Calculated properties

Compound, Space group, System, Functional, Density of states within about 0.2 eV of the Fermi level [states/eV per atom], Energy relative to the unstrained cell [meV/atom], "Mean in-plane stress, positive in tension [GPa]"
Nb2CN, P-3m1, +2% biaxial strain in the (0001) plane, DFT-PBEsol, 0.467, 16.39, 12.35